formula, space group, system, theory, remark, result, lab value
ZrPtS₂Se₂, -, sheet, HSE06@PBE, doubtful, ionization energy 5.8 eV, -
monoclinic NbWN₂Cl₂, Cm, -, PBE+D3(BJ), -, density 6.896 g/cm³; mean distance to the nearest neighbour 2.184 Å; lattice constant a 11.16 Å; lattice constant b 3.077 Å; lattice constant c 5.334 Å; β of the conventional cell 98.90 °, -
OsGe, P213, +1.6% biaxial strain in the (111) plane, HSE06@PBE, -, calculated smallest direct gap 0.819 eV, -
beta-lithium aluminide, Fd3̄m, -2% (111) biaxial strain, r2SCAN, -, "density of states within about 0.2 eV of the Fermi level 0.131 states/eV per atom; energy relative to the unstrained cell 5.695 meV/atom; mean in-plane stress, positive in tension -2.998 GPa", -
GaScO3, P3m1, -, r2SCAN, doubtful: it includes the strain energy of another functional's geometry, energy of formation -2.9 eV/atom, -
Pb2SnI6, P-3m1, +3% biaxial strain in the (0001) plane, r2SCAN+rVV10, without LO-TO splitting, top optical phonon 134 cm-1, -
orthorhombic Cd₂TiO₄, Pbam, -, SevenNet-l3i5 (machine-learned potential), -, energy of formation -1.9 eV/atom, -
Cu3Au-type MnPt₃, -, -, LDA (VWN), -, density of states within about 0.2 eV of the Fermi level 0.871 states/eV per atom; mean Fermi velocity 3.851 10⁵ m/s; spin polarisation near the Fermi level 33.97 %; largest spin moment on one atom 3.605 μB, "ordered moment = 3.72 μB (for Mn, Mn site, incompletely ordered alloy, polarized neutron diffraction)"
In2AlNAs2, P3m1, -, PBEsol, -, density of states within about 0.2 eV of the Fermi level 0.119 states/eV per atom, -
trigonal ordered In₀.₅Ga₀.₅S, P3̄m1, +0.75% (0001) biaxial strain, HSE06@PBE, -, calculated smallest direct gap 1.630 eV, -
GeBi₂SeTe₃, -, sheet, PBE, doubtful, ionization energy 5.2 eV, -
trigonal ZrMoS₃Te, P3m1, -, LDA, -, energy of formation -1.0 eV/atom, -